Calculations on CuCd2AlS4 (space group #82) with GGA-PBEsol yield an incompressibility of 74 GPa.
Calculations on TaFeIr2 (space group #119) with HSE (remark: not the ground state) yield a min. optical phonon freq. at Γ (imag. as negative) of 108.6 cm^-1.
Calculations on SnO (space group Pca21) (at 6 GPa) with TASK yield a calculated direct band gap of 2.338 eV. As measured, SnO (P4/nmm) at ambient pressure has a smallest direct gap of 2.27 eV.
With HSE12s+SOC, we obtain for LuCuGe (space group #194) a calculated band-gap energy of 0.00 eV.